- Ni₂AcAs₂ (space group Imm2, #44): r2SCAN volume per atom 19.0 A^3/atom